Simulation summary

Compound & System & Theory & Remark & Result \\
\hline
free-standing Hf₀.₅Zr₀.₅O₂ slab (parent phase: tetragonal P42/nmc, orientation: (110), cation layers: 6) & indexed on a 3.6 × 3.6 × 5.2 Å cell, Hf and Zr in alternate planes, with 3 H2O taken up on each face per 26 Å² cell & one-shot HSE06 on r2SCAN+rVV10 orbitals and geometries & the same calculation in r2SCAN+rVV10 missed its lab check; the bare film is only metastable & energy change from the bare film (per H2O taken up, negative if favorable) -1.195 eV \\
slab model of the orthorhombic Pca21 HfO₂ (100) surface (free-standing, 6 cation layers) & polar axis c, with 1 × (3 O replaced by 2 N) on each face per 25 Å² cell & HSE06 on r2SCAN+rVV10 geometries & not checked against measurements; the bare film is only metastable & energy change from the bare film (per 3 O replaced by 2 N, taking up NH3 and giving off H2O, negative if favorable) 4.879 eV; change in ionisation energy from the bare film (from the bulk band edge, mean of both faces) 0.20 eV \\